DFT results

LiReO4 (P-1) by DFT-HSE06 => calculated smallest direct gap 5.47 eV
HgCdAs4 (Pc) by r2SCAN+rVV10 => crystallographic density Dx 6.28 g/cc, decomposition energy ΔEd (compound minus competing phases) 40 meV atom⁻¹, atomization energy per atom 2.41 eV/atom
Mg9In14GeS32 (P1) by DFT-r2SCAN => atomic volume 22 A^3/atom
CoGa2 (Fddd) by r2SCAN+rVV10 => formation energy per atom -0.1 eV/atom
HfV2 (P63/mmc) by DFT-r2SCAN => formation energy per atom 0.0 eV/atom
Zn2Be3Si5N10 (Pc) by DFT-r2SCAN => atomic volume 9 A^3/atom
FrSm63 (Fm-3m) by DFT-PBEsol => crystallographic density Dx 7.86 g/cc, decomposition energy ΔEd (compound minus competing phases) 36 meV atom⁻¹, N(EF) 1.32 per eV per atom
VNi (Pmm2) by DFT-r2SCAN => atomic volume 12 A^3/atom
Rb31SrLaTi7O32(100) surface (P1) by DFT-r2SCAN (remark: may be polar) => surface energy γ 0.5 J/m2
Cs2MgSiS4 (Fddd) by DFT-HSE06 => calculated smallest direct gap 4.37 eV, crystallographic density Dx 2.83 g/cc
Ra2RhH6(331) surface (Fm-3m) by DFT-r2SCAN => workfunction 2.0 eV
AcBi12Sc11O36 (P1) by r2SCANh => total magnetic moment per atom 0.0 μB per atom